DFT results

* Ag10Te [Cmcm, no. 63]: r²SCAN+rVV10 calculated density 9.98 g/cm^3, energy relative to competing phases 17 meV/atom, cohesive energy 3.11 eV per atom, D(EF) 0.27 per eV per atom
* Zr7ReN8 [Fm-3m]: DFT (PBEsol) calculated density 8.47 g/cm^3, energy relative to competing phases 95 meV/atom, D(EF) 0.29 per eV per atom
* Hg4Mg3Si3S13 [P-43n, no. 218]: r²SCAN+rVV10 calculated density 3.84 g/cm^3, energy relative to competing phases 178 meV/atom, cohesive energy 3.40 eV per atom
* LiCu7Mo3O20Cl [Pm, no. 6]: hybrid DFT (HSE06) calculated density 4.21 g/cm^3, energy relative to competing phases 75 meV/atom
* Pd2V4C3 [C2/m, no. 12]: DFT (LDA) calculated density 7.90 g/cm^3, energy relative to competing phases 30 meV/atom, D(EF) 0.71 per eV per atom
* In2AuRh [P2_1, no. 4]: DFT (r2SCAN) calculated density 11.96 g/cm^3, cohesive energy 3.73 eV per atom, D(EF) 0.314 per eV per atom
* MgGa2Sb2Te [Imm2]: r²SCAN+rVV10 calculated density 4.89 g/cm^3, energy relative to competing phases 96 meV/atom, cohesive energy 3.05 eV per atom
* G-La2Si2O7 [P21/c]: DFT (r2SCAN) calculated density 4.69 g/cm^3, energy relative to competing phases 5 meV/atom, cohesive energy 6.86 eV per atom; vs observed: density 4.85 g/cm³ (monoclinic)
* CaNa3Cs4SbTe3 [P4/nmm, no. 129]: r²SCAN+rVV10 calculated density 3.92 g/cm^3, energy relative to competing phases 2 meV/atom, cohesive energy 2.77 eV per atom
* Ba12TiO20 [P-4, no. 81]: DFT (r2SCAN) calculated density 5.21 g/cm^3, energy relative to competing phases 154 meV/atom, cohesive energy 4.96 eV per atom
* MoTaN2 [P3m1, no. 156]: DFT (r2SCAN) calculated density 12.13 g/cm^3, energy relative to competing phases 48 meV/atom, cohesive energy 6.70 eV per atom, D(EF) 0.29 per eV per atom
* YSiTe3 [P-1, no. 2]: r²SCAN+rVV10 calculated density 4.93 g/cm^3, energy relative to competing phases -21 meV/atom, cohesive energy 4.25 eV per atom
* Pt7Sb [Fm-3m, no. 225]: r²SCAN+rVV10 calculated density 19.63 g/cm^3, cohesive energy 5.81 eV per atom, D(EF) 1.15 per eV per atom
* ordered CdSnSb1.5P0.5 [C2, no. 5]: r²SCAN+rVV10 calculated density 5.60 g/cm^3, energy relative to competing phases 17 meV/atom, cohesive energy 2.75 eV per atom
* neodymia (Nd2O3) [R-3c, no. 167]: hybrid DFT (HSE06) calculated density 6.72 g/cm^3, energy relative to competing phases 54 meV/atom; vs observed: Nd2O3 (P-3m1): density 7.24 g/cm³ (293 K)
* IrPt [P4/nmm]: DFT (r2SCAN) calculated density 21.78 g/cm^3, energy relative to competing phases 15 meV/atom, cohesive energy 6.39 eV per atom, D(EF) 0.95 per eV per atom